Within PBEsol, tetragonal K$_{2}$LiAg$_{3}$V$_{2}$O$_{8}$ (space group P$\bar{4}$, No. 81) (biaxial ε$_{∥}$ = -1%, (001) plane) is found to have an electron effective mass m* of 0.84 mₑ.
As measured, Ar (Fm-3m) has an electron mass of 0.5 m_e (solid, from Wannier series of Xe impurity, impurity exciton spectra). fcc argon (space group Fm$\bar{3}$m, No. 225) was studied in HSE03, where its electron effective mass m* equals 0.61 mₑ.
Within r²SCAN+D3(BJ), triclinic C$_{32}$H$_{34}$N$_{2}$O$_{2}$S$_{2}$ (space group P$\bar{1}$, No. 2) (remark: doubtful) is found to have an electron effective mass m* of 3.04 mₑ.
Within r²SCAN, double perovskite NaLa$_{2}$TaO$_{6}$ (+4.5% shear deformation between [010] and [001]) (remark: doubtful) is found to have an electron effective mass m* of 1.86 mₑ.
monoclinic Ag$_{2}$ZnSiSSe$_{3}$ (space group Cm, No. 8) (biaxial ε$_{∥}$ = +1.2%, (001) plane) was studied in r²SCAN, where its electron effective mass m* equals 0.15 mₑ.
In2PAs (space group R-3m) was studied in SCAN+rVV10, where its electron effective mass m* equals 0.05 mₑ.
monoclinic strontium palladium phosphide SrPdP$_{6}$ (space group C2/m, No. 12) was studied in WC (remark: doubtful: the gap is so narrow that the bands may be inverted), where its electron effective mass m* equals 0.18 mₑ.
zircon-type ytterbium arsenate (+3% axial strain along [001] at fixed cross-section) was studied in r²SCAN, where its electron effective mass m* equals 0.43 mₑ.
Within PBEsol+D3, tetragonal CsClF (space group I4/mmm, No. 139) is found to have an electron effective mass m* of 2.24 mₑ.
ZnB2O4 (space group I4/m, No. 87) was studied in PBEsol, where its electron effective mass m* equals 0.62 mₑ.
Within PBEsol, monoclinic rubidium sodium bromide Rb$_{2}$Na$_{3}$Br$_{5}$ (space group C2/m, No. 12) (+1% strain applied along the [001] axis) is found to have an electron effective mass m* of 0.34 mₑ.
NaCuHgSiS4 (space group I-4) was studied in mBEEF, where its electron effective mass m* equals 0.25 mₑ.
orthorhombic rubidium mercury scandium telluride RbHg$_{2}$ScTe$_{4}$ (space group I222, No. 23) was studied in rSCAN, where its electron effective mass m* equals 0.58 mₑ.
CO2 (space group Pnma) (at 1 GPa) was studied in LDA, where its electron effective mass m* equals 0.96 mₑ.
orthorhombic Mg$_{3}$TeSe$_{2}$ (space group Immm, No. 71) was studied in r²SCAN (remark: doubtful), where its electron effective mass m* equals 0.28 mₑ.
Within GLLB-SC, monoclinic Pb$_{2}$Ti$_{4}$O$_{9}$F$_{2}$ (space group C2/m, No. 12) (biaxial ε$_{∥}$ = -1%, (010) plane) is found to have an electron effective mass m* of 2.09 mₑ.
monoclinic TiSi$_{3}$O$_{8}$ (space group P2/m, No. 10) (biaxially strained by +1.5% in the (001) plane, cell otherwise fixed) was studied in revTPSS, where its electron effective mass m* equals 1.07 mₑ.
Within HISS, monoclinic C$_{18}$H$_{10}$I$_{2}$N$_{2}$ (space group P2$_{1}$/c, No. 14) is found to have an electron effective mass m* of 2.76 mₑ.
Within PBEsol, BaSiN2O8 (space group C2/m) is found to have an electron effective mass m* of 0.72 mₑ.
Within mBJ, rhombohedral strontium bismuth iodide Sr$_{2}$BiI (space group R$\bar{3}$m, No. 166) is found to have an electron effective mass m* of 0.45 mₑ.
cubic cesium neptunium iodide Cs$_{2}$NpI$_{6}$ (space group Fm$\bar{3}$m, No. 225) was studied in PBEsol+SOC (remark: doubtful), where its electron effective mass m* equals 5.62 mₑ.
KNbO3 (space group Amm2) (+4.5% shear strain between [001] and [100]) was studied in WC (remark: doubtful: the cells may differ in a second way, such as a distortion that only some of them made, so their differences needn't come from the stated change), where its electron effective mass m* equals 0.59 mₑ.
LaScAl2O6 (space group Imm2) (+1.6% biaxial strain in the (001) plane) was studied in r²SCAN, where its electron effective mass m* equals 1.62 mₑ.
cubic hafnium oxide (HfO$_{2}$) (space group Pa$\bar{3}$, No. 205) was studied in MVS, where its electron effective mass m* equals 0.68 mₑ.
rhombohedral sodium lithium gold carbide Na$_{2}$LiAu$_{3}$C$_{6}$ (space group R32, No. 155) was studied in LAK, where its electron effective mass m* equals 0.31 mₑ.
Within TASK, trigonal RbCaSbCl$_{6}$ (space group P312, No. 149) is found to have an electron effective mass m* of 2.14 mₑ.
Within PBEsol, orthorhombic barium niobium oxide BaNb$_{6}$O$_{16}$ (space group Amm2, No. 38) (remark: doubtful) is found to have an electron effective mass m* of 0.55 mₑ.
triclinic selenium monosulfide (SeS) (space group P1, No. 1) (biaxial ε$_{∥}$ = +2%, (001) plane) was studied in HSE06+D3, where its electron effective mass m* equals 0.82 mₑ.
Within LDA+U, Ba2UP2O10 (space group C2/m, no. 12) (remark: doubtful) is found to have an electron effective mass m* of 7.28 mₑ.
monoclinic BaCa$_{4}$Te$_{3}$Se$_{2}$ (space group Cm, No. 8) (biaxial ε$_{∥}$ = +1.2%, (010) plane) was studied in r²SCAN (remark: doubtful), where its electron effective mass m* equals 0.40 mₑ.
Within LDA, triclinic C$_{23}$H$_{12}$F$_{3}$NO$_{6}$S$_{4}$ (space group P$\bar{1}$, No. 2) is found to have an electron effective mass m* of 4.68 mₑ.
Within optB88-vdW, cubic Li-V-Pt-Hg compound LiVPtHg (space group F$\bar{4}$3m, No. 216) (remark: doubtful) is found to have an electron effective mass m* of 0.42 mₑ.